Calculated properties

Within HSE06 on r2SCAN geometries, an In atom (with a share of the trapped electrons; neighbours O at 2.15, 2.17 and 2.41 Å; nearest metal Zn at 2.99 Å; 1.99 Å from the defect) at an O vacancy holding one H (charge -1; as H on metal; the missing O was bonded to 1 In and 3 Zn; nearest metals Zn at 1.7 Å, Zn at 1.9 Å, In at 2.0 Å, Zn at 2.1 Å and Zn at 3.3 Å) in a-InGaZnO (In:Ga:Zn = 3:1:2) (remark: such values missed their lab check, which had only other elements; a learned potential made the glass; it may ionize in a larger cell; metals trap two of the electrons, and in HSE06 such forms are almost never as stable as charge +1; the sign means little, as η is near 1) is found to have a ¹¹⁵In quadrupole coupling C_Q (eQV_zz/h) of 289 MHz and a quadrupolar asymmetry of 0.96.